Within r²SCAN, the Ni_Al⁰ defect in RhCoNiAl (I-4m2) (32-atom cell) is found to have an average outward displacement of the defect's nearest neighbors of -0.037 Å and a largest atomic shift in the host crystal of 0.085 Å. The Ba_Rb defect in Rb2RhF6 (P-3m1) (1 in 6) was studied in HLE16, where its net spin magnetisation per cell equals 1.998 Bohr magnetons and its highest spin moment of any atom equals 0.507 Bohr magnetons. Within vdW-DF3-opt2, Mg substituting for Nb (site 2 of 2) in NbIr (Pmma) (1 in 12) is found to have a mean density of states in a window of roughly ±0.4 eV centred on E_F of 0.746 states/eV per atom. Within PBEsol, Sr3ZnIn (Cmcm) is found to have a mean density of states in a window of roughly ±0.2 eV centred on E_F of 0.627 states/eV per atom.